Q: What does rev-vdW-DF2 give for Ti2AgPdGa2 in P-6m2 (P = 12 GPa)?
A: The V/N is 14.5 A^3/atom.

Q: What does r2SCAN give for Hg7S3SeTe3 in R3m (constrained to the Cd7S3SeTe3 lattice)?
A: The lowest optical phonon frequency at Γ (imaginary shown as negative) is 10.65 cm-1.

Task: estimate the PBEsol result for Pb2Ge3 in C2/m (constrained to the Sn2Ge3 lattice).
Answer: DOS within ~0.2 eV of EF 0.139 states/eV per atom

Task: estimate the HISS result for TiCu2Sn in I4/mmm.
Answer: calculated band gap 0.00 eV

Q: What does HSE06+D3(BJ) give for BrF5 in Cmc21?
A: The lowest optical phonon frequency at Γ (imaginary shown as negative) is -26.20 cm-1.

Task: estimate the r2SCAN result for RbMgCsF4 in I4mm (constrained to the RbMgTlF4 lattice).
Answer: mean NN distance 2.234 Å and avg. NN distance at the Cs site (9 neighbors) 2.926 Å

Task: estimate the GW (G₀W₀@r²SCAN) result for Be2SbN3 in Cmc2_1 (constrained to the Be2PN3 lattice).
Answer: calculated direct band gap 4.111 eV

Q: What does LDA give for Zr2SnS2Se4 in P3m1 (+1.2% uniaxial strain along [11-20])?
A: The total energy per atom referenced to zero strain is 1.120 meV atom⁻¹ and the uniaxial stress (+ tensile, − compressive) is 1.331 GPa.